First-principles data

We ran HSE06 on substitutional tin on the gallium site complexed with a nitrogen vacancy defect in hexagonal gallium(III) nitride (charge +1, spin 1/2, about C1 symmetry, nucleus: Ga with 3 N at 1.92 to 1.94 Å, 3.4 Å from the atom with the most spin) (remark: the isotropic part lacks core polarization) and found that its isotropic ⁶⁹Ga hyperfine coupling a is 426 MHz and its axial ⁶⁹Ga hyperfine coupling b (A∥ = a + 2b) is 29.5 MHz.